First-principles data

| crystal | space group | system | functional | result |
|---|---|---|---|---|
| Ta3TiSi2 | Fmm2 | (001)-plane biaxial strain: +1% | MS-PBEl | D(E) averaged from about 0.2 eV below to about 0.2 eV above EF 0.599 states/eV per atom |
| AgCu2Al | P-6m2 | - | DFT-LDA | D(E) averaged from about 0.2 eV below to about 0.2 eV above EF 0.214 states/eV per atom; Fermi-surface average of vF 9.380 10⁵ m/s |
| Al2Ta3Zr | Fmm2 | lattice parameters set to ZrTa3Ga2 values | HSE06 hybrid DFT | D(E) averaged from about 0.2 eV below to about 0.2 eV above EF 0.362 states/eV per atom |
| Zr2Mo2C3 | R-3m | - | DFT-LDA | D(E) averaged from about 0.2 eV below to about 0.2 eV above EF 0.390 states/eV per atom |
| SnSiC3 | R-3m | on the lattice of GeSiC3 | rVV10 | D(E) averaged from about 0.2 eV below to about 0.2 eV above EF 0.120 states/eV per atom |
| Al3GaN3As | Pm | uniaxial [100] strain of +1.6% | r²SCAN+D4 | D(E) averaged from about 0.2 eV below to about 0.2 eV above EF 0.047 states/eV per atom; strain energy per atom 2.562 meV per atom; σ (uniaxial, tension positive) 4.043 GPa |
| Cu2TaTi | P-6m2 | - | DFT (PBEsol) | D(E) averaged from about 0.2 eV below to about 0.2 eV above EF 1.007 states/eV per atom; isotropically averaged Drude plasma energy 4.533 eV; Drude plasma frequency for light polarized in the basal plane 4.388 eV; c-axis unscreened plasma energy 4.810 eV; direction-averaged ρλ 9.642 10⁻¹⁶ Ω m²; ρλ figure of merit for basal-plane transport 10.00 10⁻¹⁶ Ω m² |
| AgTiZr4 | P4/mmm | - | rMS-RPBEl | D(E) averaged from about 0.2 eV below to about 0.2 eV above EF 1.202 states/eV per atom |
| AlGa2ZnIr2Ti3 | Amm2 | - | HISS | D(E) averaged from about 0.2 eV below to about 0.2 eV above EF 0.548 states/eV per atom |
| Ta2HfN | P4/nmm | P = 2 GPa | r2SCAN meta-GGA | D(E) averaged from about 0.2 eV below to about 0.2 eV above EF 0.612 states/eV per atom |
| K3O4Cl | I4/mmm | - | r2SCAN meta-GGA | D(E) averaged from about 0.2 eV below to about 0.2 eV above EF 1.505 states/eV per atom |
| AlRu4Ta3 | Cmmm | - | r2SCAN meta-GGA | D(E) averaged from about 0.2 eV below to about 0.2 eV above EF 0.736 states/eV per atom |